DFT results

r²SCAN run on chalcopyrite As2BeSn (001) surface [I-42d, no. 122], top layer half a layer of As, then BeSn finished: surface energy = 0.93 J/m2
r²SCAN run on Co2Ge2Lu (101) surface [I4/mmm, no. 139], top layer half a layer of Lu, then Co finished: surface energy = 1.80 J/m2
r²SCAN run on MoO3 [Pc], (010) surface, ending in O over MoO finished: surface energy = 0.62 J/m2
r²SCAN run on GaRhRuTi (100) surface [F-43m, no. 216], top layer half a layer of RuRh, then TiGa finished: surface energy = 2.77 J/m2
r²SCAN run on Heusler InPd2Sc (110) surface, top layer InPd2Sc, then InPd2Sc finished: surface energy = 1.26 J/m2
r2SCAN+rVV10 run on BeCd4Te5 (110) surface [I-4, no. 82], top layer half a layer of Te, then Cd finished: surface energy = 0.62 J/m2
r²SCAN run on Co2Ga3 (0001) surface [P-3m1, no. 164], top layer Ga, then Co finished: surface energy = 1.61 J/m2
r2SCAN+rVV10 run on Ba3P4 (100) surface [Fdd2, no. 43], top layer P, then P and Ba finished: surface energy = 0.58 J/m2
r²SCAN run on chalcopyrite-type zinc silicon diphosphide (110) surface, top layer ZnSiP2, then ZnSiP2 finished: surface energy = 0.98 J/m2
r2SCAN+U run on AgFeO8S2 (110) surface [C2/m, no. 12], top layer O, then S and O finished: surface energy = 0.61 J/m2
r²SCAN run on Ru3ScZr2 (103) surface [P4/mmm, no. 123], top layer Ru3ScZr2, then Ru3ScZr2 finished: surface energy = 2.34 J/m2
r²SCAN run on stannite copper magnesium tin sulfide (001) surface, top layer half a layer of Cu, then 2 S finished: surface energy = 0.36 J/m2
r²SCAN run on Ca2(C2O4)Cl2·2H2O [C2/m], (110) surface, ending in Ca over OH finished: surface energy = 0.45 J/m2
r²SCAN run on Mg2Y Laves phase (10-10) surface, top layer Y2Mg, then 2 Mg finished: surface energy = 0.97 J/m2
r²SCAN run on β-beryllium monoxide (001) surface, top layer BeO, then BeO finished: surface energy = 1.97 J/m2
r²SCAN run on La3Cu2Sn2 [Immm], (001) surface, ending in La over Sn finished: surface energy = 0.55 J/m2
r2SCAN+U run on Cr2CuNiO8 (110) surface [C2/m, no. 12], top layer O, then Cr and 3 O finished: surface energy = 0.57 J/m2
r2SCAN+U run on DyNaNiO6W (001) surface [P2_1, no. 4], top layer half a layer of Na2O2, then 2 O finished: surface energy = 0.82 J/m2
r²SCAN run on O6Sc3Y (201) surface [Ia-3, no. 206], top layer O (out of 4 O), then Sc, ScO, O, 3 O (out of 4 O) and Y2Sc2 finished: surface energy = 1.87 J/m2
r2SCAN+rVV10 run on CsGdS2 (10-14) surface [R-3m, no. 166], top layer S, then CsGd finished: surface energy = 0.47 J/m2
r²SCAN run on Sn2OF5 [C2/m], (100) surface, ending in F over F and F finished: surface energy = 0.39 J/m2
r²SCAN run on SrInSn [P63/mmc], (10-10) surface, ending in 0.5 Sr (out of 2 Sr) over In (out of InSn), Sn (out of InSn), 1.5 Sr (out of 2 Sr) and InSn finished: surface energy = 0.77 J/m2
r²SCAN run on AsPdSr (0001) surface [P6_3/mmc, no. 194], top layer half a layer of Sr, then PdAs finished: surface energy = 1.11 J/m2
r2SCAN+U run on NiB4O7 [Cmcm], (010) surface, ending in O over 2 B (out of B2O4), Ni, 4 O (out of B2O4) and 2 O finished: surface energy = 0.92 J/m2